First-principles data

CdPbSSe in R3m; PW91; calculated largest energy gap near the Fermi level 0.575 eV; calculated HOMO-LUMO gap 0.575 eV
Pt2GeSi, (001)-oriented slab, ≈11-Å-thick layer with the outermost Si substituted by Sn, indices in the ordered crystal's lattice basis; HSEsol; calculated band gap Eg 0.00 eV
InGaPAs in P3m1, substitutional Cd impurity at the In site (Cd(In)) (next to 3 As and 1 P), 1 of 8 replaced; PET-OMat-S (machine-learned potential); substitutional energy 0.53 eV
HfTi3Si8 in C222, neutral Ti vacancy (V(Ti)) (site 1 of 2), calculated in a cell of 24 atoms; DFT (PBE); electronic density of states near the Fermi level (within about 0.4 eV) 0.432 states/eV per atom